DFT results

Mn in place of Si at the Σ = 5 (310) symmetric tilt grain boundary (tilt axis [001]) in fluorite NiSi2, Si substitutional site, 1.8 Å off the boundary plane, 1 solute/0.92 nm² by r²SCAN (remark: not checked against measurements) => E_seg vs. substitutional solute in bulk NiSi2 (E_seg < 0: segregation favored) 0.29 eV
Sb substituting for Si at the coincidence interface of Si-terminated NiSi2(111) with Ta-terminated WC-type TaN(0001), substituting on the most compressed Si site, one solute atom per 0.88 nm², matched at 7:12 surface cells, rotated by 10.9°, TaN strained by -1% and -1% by r²SCAN (remark: not checked against measurements; an idealized interface, with no sites tried inside the TaN) => E_seg vs. substitutional solute in bulk NiSi2 (E_seg < 0: segregation favored) -0.33 eV
S on the Ni sublattice at the coincidence-matched interface of Si-terminated NiSi2(111) and N-terminated TiN(111), substitution at the most open Ni site, coverage one solute per 0.88 nm², 7 and 12 surface cells matched, relative rotation 10.9°, TiN strained -2.8% and -2.8% by r²SCAN (remark: not checked against measurements; an idealized interface, with no sites tried inside the TiN) => E_seg vs. substitutional solute in bulk NiSi2 (E_seg < 0: segregation favored) -3.48 eV
Sb replacing Si at the NiSi2(111)/α-quartz SiO2(0001) coincidence interface (Si-terminated NiSi2, O-terminated SiO2), 1 solute per 0.88 nm², 7:4 surface unit cell match, twist angle 19.1°, SiO2 strain 2.4% and 2.4% by r²SCAN (remark: not checked against measurements; an idealized interface, with no sites tried inside the SiO2; the partner has distorted) => solute binding energy at the most stable site relative to a substitutional site in bulk NiSi2, negative if bound -2.51 eV